First-principles data

rhombohedral TlBiSe2 (space group R3m, rhombohedral) / DFT-PBEsol / lowest zone-centre optic mode frequency (negative when imaginary): 43.45 cm-1
N2S3O2 (space group C2/c), at 2 GPa / rVV10 / lowest zone-centre optic mode frequency (negative when imaginary): 39.00 cm-1
C3S2 (space group Cmce), at 2 GPa / optPBE-vdW / lowest zone-centre optic mode frequency (negative when imaginary): 37.61 cm-1
orthorhombic Li2H4O2BrI (space group Pmm2, orthorhombic), uniaxial [001] strain of -1% / DFT-PBEsol / lowest zone-centre optic mode frequency (negative when imaginary): 43.20 cm-1 / relative permittivity ε_r (electronic contribution, averaged over directions): 3.290 / polarization-averaged long-wavelength refractive index: 1.814
rhombohedral KNbO3, biaxial ε_∥ = -2%, (0001) plane / DFT-PBEsol / lowest zone-centre optic mode frequency (negative when imaginary): 169.8 cm-1 / relative permittivity ε_r (electronic contribution, averaged over directions): 5.670 / polarization-averaged long-wavelength refractive index: 2.381 / signed birefringence (n_ε − n_ω): -0.048 [experiment: unstrained KNbO3 (Amm2): electronic permittivity = 4.69, refractive index = 2.2 (single crystal, at 633 nm); unstrained KNbO3 (orthorhombic, Amm2): size of the birefringence = 0.1323 (single crystal, at 1064 nm)]
HgAl4Sb4S (space group R3m) / DFT-PBEsol / lowest zone-centre optic mode frequency (negative when imaginary): 22.82 cm-1
trigonal ordered Zr0.5Hf0.5S1.5Te0.5 (space group P3m1, trigonal), biaxial ε_∥ = +0.5%, (0001) plane / rVV10 / lowest zone-centre optic mode frequency (negative when imaginary): 18.21 cm-1
BaZnSiGe2 (space group I4mm) / DFT-PBEsol / lowest zone-centre optic mode frequency (negative when imaginary): 98.74 cm-1 / ρ_ab (phonon-limited, 300 K): 10.37 μΩ-cm / c-axis resistivity due to electron-phonon scattering at room temperature: 91.47 μΩ-cm / electron-phonon coupling constant λ: 0.467 / conduction-electron mean free path at room temperature: 9.845 nm
rhombohedral ordered GaP0.8As0.2 (space group R3m, rhombohedral) / GFN1-xTB (tight binding) / lowest zone-centre optic mode frequency (negative when imaginary): 44.82 cm-1
orthorhombic Y2Ni2Ga (space group Immm, orthorhombic) / DFT-r2SCAN / lowest zone-centre optic mode frequency (negative when imaginary): 125.4 cm-1
NbWV4 (space group F-43m) / DFT-r2SCAN / lowest zone-centre optic mode frequency (negative when imaginary): 165.1 cm-1
orthorhombic ordered In0.25Al0.75P0.5Sb0.25As0.25 (space group Amm2, orthorhombic), at 4.5 GPa / DFT-r2SCAN / lowest zone-centre optic mode frequency (negative when imaginary): 21.58 cm-1